DFT results

With r2SCAN on HSE06 geometries, we obtain for Ti substituting for Hf adjacent to Lu substituting for Hf in monoclinic hafnium oxide (charge +2, spin 3/2, about C1 symmetry, nucleus: Lu with 7 O at 2.14 to 2.29 Å, part of the defect, 3.89 Å from the atom with the most spin) a net spin on the atom (in its Voronoi cell) of 0.008 electrons.